Calculated properties

| Crystal | Symmetry | System | Method | Result |
|---|---|---|---|---|
| AuCa2P | R3m | - | PET-OMat-S (machine-learned potential) | Hill-averaged shear modulus G_H 14.27 GPa; Hill-averaged Young's modulus 37.98 GPa; elastic stiffness coefficient c11 60.92 GPa; elastic stiffness coefficient c12 32.40 GPa; elastic stiffness coefficient c13 24.12 GPa; elastic stiffness coefficient c33 55.68 GPa |
| MoTl4S4 | P-43m | - | MACE-MPA-0 (machine-learned potential) | Hill-averaged shear modulus G_H 1.33 GPa; Hill-averaged Young's modulus 3.89 GPa; elastic stiffness coefficient c11 20.72 GPa; elastic stiffness coefficient c12 13.96 GPa; elastic stiffness coefficient c44 0.63 GPa; Poisson's ratio (Voigt–Reuss–Hill average) 0.460 |
| Ru8W | I4/mmm | - | PET-OMat-S (machine-learned potential) | Hill-averaged shear modulus G_H 150.2 GPa; Hill-averaged Young's modulus 383.8 GPa; elastic stiffness coefficient c11 528.9 GPa; elastic stiffness coefficient c12 108.7 GPa; elastic stiffness coefficient c13 227.1 GPa; elastic stiffness coefficient c33 406.3 GPa |
| InPd2Zr2As | I-42d | - | GGA-PBEsol | Hill-averaged shear modulus G_H 53.56 GPa; Hill-averaged Young's modulus 141.7 GPa; elastic stiffness coefficient c11 191.1 GPa; elastic stiffness coefficient c12 101.9 GPa; elastic stiffness coefficient c13 106.9 GPa |
| TiBa2GeO6 | P4/mmm | - | rigid-ion Morse (force field) | Hill-averaged shear modulus G_H 91.53 GPa; Hill-averaged Young's modulus 233.8 GPa; elastic stiffness coefficient c11 335.5 GPa; elastic stiffness coefficient c12 46.31 GPa; elastic stiffness coefficient c13 143.6 GPa; elastic stiffness coefficient c33 235.2 GPa |
| RuO4 | I-42m | - | r²SCAN+D3(BJ) | Hill-averaged shear modulus G_H 10.50 GPa; Hill-averaged Young's modulus 25.45 GPa; elastic stiffness coefficient c11 30.26 GPa; elastic stiffness coefficient c12 1.58 GPa; elastic stiffness coefficient c13 10.43 GPa |
| Cu4Ag3Rh | I4/mmm | - | MACE-MPA-0 (machine-learned potential) | Hill-averaged shear modulus G_H 35.02 GPa; Hill-averaged Young's modulus 95.47 GPa; elastic stiffness coefficient c11 165.8 GPa; elastic stiffness coefficient c12 74.85 GPa; elastic stiffness coefficient c13 111.2 GPa; elastic stiffness coefficient c33 122.2 GPa |
| GaNiInF6 | P312 | - | HSE | Hill-averaged shear modulus G_H 14.27 GPa; Hill-averaged Young's modulus 38.10 GPa; maximum site-projected spin moment 1.801 μ_B; Poisson's ratio (Voigt–Reuss–Hill average) 0.335; longitudinal wave velocity of the polycrystalline aggregate 3.764 km s⁻¹; v_t (polycrystal) 1.876 km s⁻¹ |
| GaInS2Se | Cmc21 | - | MACE-MPA-0+D3(BJ) (machine-learned potential) | Hill-averaged shear modulus G_H 21.36 GPa; Hill-averaged Young's modulus 54.54 GPa; Poisson's ratio (Voigt–Reuss–Hill average) 0.277 |
| PuSi3 | P4/mmm | - | SevenNet-0 (machine-learned potential) | Hill-averaged shear modulus G_H 33.77 GPa; Hill-averaged Young's modulus 95.41 GPa; ω_max(Γ) of the simulation cell 292.9 cm^-1; Poisson's ratio (Voigt–Reuss–Hill average) 0.413; longitudinal wave velocity of the polycrystalline aggregate 5.171 km s⁻¹; v_t (polycrystal) 1.994 km s⁻¹ |
| W3HfC2N2 | R-3m | at the lattice parameters of HfTi3C2N2 | PET-OMat-S (machine-learned potential) | Hill-averaged shear modulus G_H 64.50 GPa; Hill-averaged Young's modulus 182.3 GPa; elastic stiffness coefficient c11 516.9 GPa; elastic stiffness coefficient c12 288.0 GPa; elastic stiffness coefficient c13 361.0 GPa; elastic stiffness coefficient c33 340.4 GPa |
| CoRhAs2 | P21/m | - | PET-OMat-S (machine-learned potential) | Hill-averaged shear modulus G_H 66.00 GPa; Hill-averaged Young's modulus 173.3 GPa; Poisson's ratio (Voigt–Reuss–Hill average) 0.313; longitudinal wave velocity of the polycrystalline aggregate 5.252 km s⁻¹; v_t (polycrystal) 2.741 km s⁻¹; elastic Debye temperature θ_D 372.5 K |